At the HSE06 hybrid DFT level, ordered MgTe0.75Se0.25 (P-43m) shows a calculated E_g of 2.89 eV. According to DFT (PBE), ordered NbAs0.25P0.75 (Cm) ((100) in-plane biaxial strain of -0.8%) has a calculated E_g of 0.00 eV. At the HSE06 hybrid DFT level, AuBr (Fm-3m) shows a calculated E_g of 0.00 eV. At the r2SCAN+rVV10 level, CdSn5O6 (Cm) (+1.5% [100] uniaxial strain) shows a calculated E_g of 0.31 eV.